| formula | space group | case | theory | remark | result | expt. |
|---|---|---|---|---|---|---|
| ω-Zr | P6/mmm | (0001) surface, 8.3 Å film | SevenNet-0 (machine-learned potential) | - | surface energy 1.5 J/m² | Zr (α (hcp), P63/mmc): mean surface energy = 1.9 J/m² |
| triclinic TaNbTe5Se3 | P1 | - | r2SCAN meta-GGA | - | formation energy -0.4 eV per atom | - |
| SrAlGe | P-6m2 | (11-20) surface, 10.8 Å film | r2SCAN meta-GGA | - | density of states within about 0.2 eV of the Fermi level 0.387 states/eV per atom | - |
| rhombohedral CdAl(10-10) surface | R-3m | 3.4 Å thick layer | DFT (PBE) | doubtful: it includes the strain energy of another functional's geometry | surface energy 0.6 J/m² | - |